- ThCr2Si2-type Rh2BaAs2 [No. 139]: r2SCAN number of electrons in occupied 4p states per As atom 3.8, arsenic 4p band centre (filled states only, Fermi level at zero) -4.22 eV
- Ba2Sr3As4 [P21/c]: r2SCAN+rVV10 average Ba Bader charge 1.26 e, average Sr Bader charge 1.38 e, average As Bader charge -1.66 e
- Hg2MgSe2S [No. 36]: HSE06 calculated direct band gap 1.28 eV, calculated E_g (with SOC) 1.21 eV, calculated lowest direct energy gap with spin–orbit effects 1.21 eV
- C7H13N3O3 [No. 4]: r2SCAN+rVV10 electron effective mass m_n* (density of states) 3.2 m0, conduction-band effective DOS at 300 K 1.4e+20 cm^-3, CB1–CB2 separation 0.20 eV, m_h* 5.6 m0, density-of-states mass m_d* for holes 6.3 m0, effective density of states in the valence band at 300 K 4e+20 cm^-3
- ordered CaHf0.5Zr0.5As2 [No. 10]: r2SCAN DOS at the Fermi level 0.12 per eV per atom
- sulvanite-type VCu3Te4: r2SCAN+rVV10 G 22.2 GPa, Young's modulus 55.5 GPa, Poisson ratio 0.25, ρ 6.25 g cm⁻³, bulk modulus under hydrostatic loading 37.0 GPa, universal anisotropy index A^U 0.01
- Al8Ir2Ge [No. 12]: r2SCAN number of electrons in occupied 4p states per Ge atom 2.8, germanium 4p band centre (filled states only, Fermi level at zero) -4.15 eV
- SnSrN [No. 129]: r2SCAN DOS at the Fermi level (SOC included) 0.18 per eV per atom
- Sc3Ag2Sn4 [C2/m]: r2SCAN cell volume per atom 22.8 A^3/atom
- Pd2Mg2Y [No. 139]: r2SCAN number of electrons in occupied 4d states per Y atom 1.9, yttrium 4d band centre (filled states only, Fermi level at zero) -2.29 eV, number of electrons in occupied 4d states per Pd atom 9.5, palladium 4d band centre (filled states only, Fermi level at zero) -3.30 eV
- Eu2ZnGa [Fm-3m]: r2SCAN ε_2 at 3 eV excluding the intraband (Drude) term 12, ε_2 at 5 eV excluding the intraband (Drude) term 5.0
- InCu2Bi2O4Se2 [No. 139]: r2SCAN+rVV10 ε_2 at 0.5 eV excluding the intraband (Drude) term 15, ε_2 at 0.75 eV excluding the intraband (Drude) term 7.1, ε_2 at 1 eV excluding the intraband (Drude) term 0.40, ε_2 at 1.25 eV excluding the intraband (Drude) term 0.44, ε_2 at 1.5 eV excluding the intraband (Drude) term 0.25, ε_2 at 2 eV excluding the intraband (Drude) term 1.6
- C8H12IN3 [No. 2]: r2SCAN+rVV10 number of electrons in occupied 5p states per I atom 5.8, occupied I 5p band centre relative to the VBM -0.20 eV
- Au15Ca2Sb2 [No. 166]: r2SCAN Sb quadrupolar coupling constant C_Q (absolute value) 28.8 MHz, highest pure quadrupole resonance frequency of antimony 8.64 MHz
- AgBi(IO3)4 [Cc]: r2SCAN+rVV10 number of electrons in occupied 5p states per I atom 2.2, occupied I 5p band centre relative to the VBM -5.96 eV, number of electrons in occupied 2p states per O atom 4.9, occupied O 2p band centre relative to the VBM -3.34 eV
- CuV2Te2O10 [P-1]: r2SCAN CBM effective mass 7.60 m0
- WFeO4 [No. 65]: r2SCAN+U CBM effective mass 2.10 m0
- In2AlSb3 [I-4m2]: r2SCAN+rVV10 shortest Al–Sb bond length 2.69 Å, shortest In–Sb bond length 2.81 Å
- HfZr2Ni3PdAs4 [Pm]: r2SCAN mean Bader atomic volume of hafnium 13.6 Å³, mean Bader atomic volume of zirconium 13.7 Å³, mean Bader atomic volume of nickel 13.0 Å³, mean Bader atomic volume of palladium 18.0 Å³, mean Bader atomic volume of arsenic 20.8 Å³
- VPt6Ga [P4/mmm]: r2SCAN G 89.3 GPa, Young's modulus 239 GPa, Poisson ratio 0.34, ρ 18 g cm⁻³, bulk modulus under hydrostatic loading 246 GPa, universal anisotropy index A^U 0.13
- NaCaPO4 [Cmcm]: r2SCAN CBM effective mass 0.51 m0
- BePbLi2O4 [No. 82]: r2SCAN formation enthalpy -1.87 eV per atom
- SrTe2 [No. 62]: r2SCAN+rVV10 pressure derivative of the band gap 26.5 meV/GPa, calculated hydrostatic deformation potential of the gap (dE_g/dlnV) -1.06 eV, calculated logarithmic volume derivative of the minimum direct bandgap -0.66 eV, bulk modulus under hydrostatic loading 40.0 GPa
- ordered Mg0.25Hg0.25Cd0.5S [No. 121]: r2SCAN+rVV10 CBM effective mass 0.19 m0